DFT results

amorphous InGaZnO4 (a-InGaZnO4), hydroxyl's O at interstitial H (charge +1)
functional: LAK with a full core hole on r2SCAN geometries
remark: such values missed their lab check; a learned potential made the glass; some sites aren't minima in HSE06; some sites include a lasting rearrangement of the glass
onset of the O K-edge absorption (where the cross-section reaches 0.25 Mb, with 1 eV broadening, calibrated to ZnO's measured peak, mean over the 6 sites where it's bonded to 2 In and 1 Ga): 533.66 eV
onset of the O K-edge absorption (where the cross-section reaches 0.25 Mb, with 1 eV broadening, calibrated to ZnO's measured peak, mean over the 4 sites where it's bonded to 2 In and 1 Zn): 533.52 eV
onset of the O K-edge absorption (where the cross-section reaches 0.25 Mb, with 1 eV broadening, calibrated to ZnO's measured peak, mean over the 3 sites where it's bonded to 3 In): 533.42 eV
onset of the O K-edge absorption (where the cross-section reaches 0.25 Mb, with 1 eV broadening, calibrated to ZnO's measured peak, mean over the 8 sites where it's bonded to 1 In and 1 Ga): 533.42 eV
onset of the O K-edge absorption (where the cross-section reaches 0.25 Mb, with 1 eV broadening, calibrated to ZnO's measured peak, mean over the 8 sites where it's bonded to 1 In, 1 Ga and 1 Zn): 533.60 eV
onset of the O K-edge absorption (where the cross-section reaches 0.25 Mb, with 1 eV broadening, calibrated to ZnO's measured peak, mean over the 4 sites where it's bonded to 1 In and 1 Zn): 533.00 eV

second intermediate in the aqueous cleavage of the Si-O bond of Si(NH2)(OH)2-OSiH3 (a cluster model of silicon oxynitride) by HF2⁻, 3 further explicit waters, etchant at 1 mol/L, associative path; at this point: adduct
functional: ωB97M-V/SMD//B3LYP-D4
Si-O Wiberg bond order (bond to the leaving group): 0.57
intrinsic atomic orbital charge on the central Si: 1.88 e
intrinsic atomic orbital charge on the leaving O: -1.03 e

a-SiO2 with 1.4 free OH/nm², ligand transfer O* + SO2Cl2 → O-SO2Cl* + Cl*, which hands Cl to a top Si atom (originally bonded to 4 O), simulation cell with a 1.45 nm² cross-section parallel to the surface
functional: r2SCAN+rVV10
remark: not checked against measurements; one patch of a glass that a learned potential made; the site is in a strained three-membered ring; the surface is metastable, as it has a lower form
activation barrier (from the adsorbed state): 2.15 eV
transition-state energy (relative to the separated reactants): 1.52 eV
reverse barrier: 3.07 eV
overall barrier (largest rise from any state to a later one): 2.15 eV

TiN(111) ending in a complete oxygen layer at the would-be nitrogen sites, with every third O atom bonded to H, MoCl5 adsorbed on a full inhibitor layer of trimethoxy(propyl)silane (bound by Si(nPr)(OMe)3 + H* → SiC5H13O2* + CH4O; 1.8 per nm²), 1.62 nm² periodic slab, gas held at 10 Pa
functional: transition-state theory on rev-vdW-DF2//r2SCAN+rVV10
remark: not checked against measurements; each molecule is taken to wait as the bound ion; the adsorbed precursor is ionized, so this holds only at about one per cell; with estimated vibrations
log10 of the equilibrium fractional coverage by the intact molecule, ignoring reactions (400 °C): -2.6

excess fluorine atom in a-Ta2N, in one cell, at the highest saddle of the easiest endless path, with nearby atoms Ta 2.03, Ta 2.08, Ta 2.27, N 2.31 Å away, without zero-point energy
functional: DFT-r2SCAN
remark: not checked against measurements; a cell of the glass isn't fully settled; for H in metallic glasses such barriers are mostly above the measured ones; a learned potential made the glass
activation energy of permeation (per atom, from F2 gas): -1.13 eV

gas-phase dissociation BH3(NCMe) → BH2(NCMe) + H, NCMe: acetonitrile
functional: ωB97M-V//ωB97X-D3(BJ)
remark: not checked against measurements
bond dissociation energy at 0 K: 3.20 eV

dissociation of adsorbed AlClI into adsorbed AlI and Cl on the Al/Sc-terminated Al3Sc(111) surface
functional: rev-vdW-DF2
remark: this method puts whole depositions too far uphill
reaction energy (each species adsorbed separately): -0.06 eV

LiMg2Tl (Fm-3m), r2SCAN-relaxed structure
functional: DFT-HSE06
remark: the lattice has imaginary phonons at 295 K in one or more functionals
ballistic conductance per area (across the (001) plane): 0.319 ×10¹⁵ S/m²
ballistic conductance per area (across the (110) plane): 0.318 ×10¹⁵ S/m²
ballistic conductance per area (across the (111) plane): 0.315 ×10¹⁵ S/m²